| Crystal | Case | Method | Remark | Result |
|---|---|---|---|---|
| bare TiN(100) | reaction C2H5S* → C2H5* + S* at a full inhibitor layer of diethyl sulfide (bound by Et2S → C2H5S* + C2H5*; 2.2 per nm²), 1.78 nm² cell | transition-state theory on optB88-vdW//r²SCAN+rVV10 | r2SCAN+rVV10 missed its lab check on layers' densities and losses; the products may lie far above their lowest places; the reference surface relaxed to a lower form; with estimated vibrations | log10 kr (reverse reaction, kr in s⁻¹) at 250 °C 4.0 |
| clean (110) surface of molybdenum | reaction MoO2Br2 → MoO2Br* + Br* at a full inhibitor layer of butanethiol (bound by BuSH → C4H9S* + ½ H2; 5.9 per nm²), in-plane cell area 1.54 nm², pressure of the gas 10 Pa | transition-state theory on r²SCAN+rVV10 | not checked against measurements; from a constrained structure, not a true saddle; other bonds change too; the inhibitors move aside, over an unknown barrier; the top may be a constrained point on the way into the layer; with estimated vibrations | log10 kr (reverse reaction, kr in s⁻¹) at 400 °C -13.5 |